Computed values

DFT-r2SCAN run on Nb5 Se8 Sn1 [C2/m] finished: unscreened plasma energy of free electrons = 1.76 eV, least unscreened plasma energy over polarisations = 0.88 eV, lowest plasmon = 21.18 eV, sunlight absorbed by an opaque piece = 53 %, daylight through a 10 nm film = 35 %, width of hyperbolic range = 0.00 eV
DFT-r2SCAN run on Fe1 Nb3 S6 [P6_322] finished: unscreened plasma energy of free electrons = 1.48 eV, lowest plasmon = 21.75 eV, sunlight absorbed by an opaque piece = 66 %, daylight through a 10 nm film = 40 %, mean interband ε2 from 800 to 2500 nm = 6.2